crystal & case & functional & remark & segregation energy from the same sort of site in bulk Al3Sc (negative if bound) (most stable site) [eV] \\
\hline
B interstitial at the Σ5 (210)[001] symmetric tilt GB of L12 Al$_3$Sc & number of solute atoms per unit GB area = 0.89 nm⁻² & GGA-PBEsol & not checked against measurements & -0.97 \\